Simulation summary

Formula	Space group	System	Method	Result
O6SrW2	C2/m, no. 12	-	PBEsol	median optical excitation energy 5.560 eV
V2CrSi6	C222	+3% biaxial strain in the (100) plane	r2SCAN	lattice parameter a 4.428 Å; unit cell dimension b 8.025 Å; unit cell dimension c 6.490 Å; mass density 4.643 g/cc; average nearest-neighbour interatomic distance 2.509 Å; shortest Si nearest-neighbour distance 2.499 Å
C44H34N2O6	P-1, no. 2	-	HSE06+D3(BJ)	calculated band gap Eg 1.4 eV
TaZnIn2	P4/mmm	-	r2SCAN	mass density 10.55 g/cc; average nearest-neighbour interatomic distance 2.979 Å; lattice parameter a 4.221 Å; unit cell dimension c 4.205 Å; mean distance d_avg of the 12 nearest atoms from the In site 2.981 Å